Calculated properties

## SnGe3Si2N8 [Pm]
SevenNet-0 (machine-learned potential) results
lowest zone-centre optic mode frequency (negative when imaginary): 87.04 cm⁻¹

## ordered Sn0.125Ge0.125Si0.75 [Cm], ordered Cm structure with 67% unlike-atom pairs
GFN1-xTB (tight binding) results
volume per atom: 23 Å³/atom